MgBrCl (P3̄m1) by r²SCAN+rVV10 -> calculated band gap of a free layer 5.76 eV
La2CO2 (C2/m), (001) surface by r²SCAN+rVV10 -> surface energy 0.98 J/m²
zircon-type HfSiO₄ by DD-r²SCANH with spin-orbit coupling -> excess of the least direct gap over the band gap by DD-r2SCANH 0.40 eV
10^20.1 cm⁻³ Zn-doped GaP from growth at 1000 °C and anion share 0.6 by HSE (33% exact exchange) defect energies in mass action -> log10 of the holes per cm³ 19.63, log10 of the compensating charge per cm³ 19.46, supersaturation 0.0974 eV
Hf2CuSi6 (Cmmm) by r2SCAN meta-GGA -> volume 15.6 Å³ per atom
GaP grown at 1000 °C and anion share 0 with Be and S doping concentrations of 10^17.5 and 10^17.3 cm⁻³ by VASP (PBEsol) (remark: in holes, at the solubility limit) -> log10 of the doping limit per cm³ 20.15
K₂Pd₃Sb(101̄1) surface (R3̄m), another termination by r2SCAN meta-GGA -> surface energy 0.58 J/m²
Na₂HfBr₆ (R3̄) by a fit to the RPA's screening (on r²SCAN's bands) -> inverse range of the screening 1.18 Å⁻¹
CaAuPb(101) surface (Pnma), another termination by r2SCAN meta-GGA -> surface energy 0.74 J/m²
crystal of GaN with magnesium doping of 10^17.85 per cm³, thermally annealed at 1050 °C following 1050 °C growth at anion share 1 under hydrogen at 10^0 bar by our DFT code (r²SCAN) (remark: hydrogen from H2 or its compound with the anion, whichever gives it the lower chemical potential) -> Fermi level at 300 K 0.178 eV, acceptor level 0.218 eV
LaAlN₂ (P2₁/c) by r²SCAN+rVV10 -> calculated band gap 2.86 eV
CrCl₂ (P2₁/c) by r²SCAN+rVV10 -> net moment 0.00 μB per atom
ThOs (Cmcm) by r²SCAN+rVV10 -> energy of formation -0.26 eV per atom
BaIn2Te4 (P4/nbm) by HSE06 hybrid DFT -> calculated least direct gap 1.55 eV
ScGaS₃(0001) surface (P3̄m1) by r²SCAN+rVV10 -> surface energy 0.13 J/m²
Ru: the Ru(0001) surface with 3 N and 3 H added, and 1 Ru removed, structure ed2f82 by our DFT code (PBEsol) -> energy from the start 0.04 eV